## trigonal F₆GeK₂ [P3̄m1, no. 164], uniaxial strain ∥ [0001]: +1%
DFT-PBEsol results
total (electronic + ionic) dielectric constant: 7.9

## orthorhombic Ge₂N₂O [Cmc2₁, no. 36]
DFT-PBEsol results
total (electronic + ionic) dielectric constant: 7.6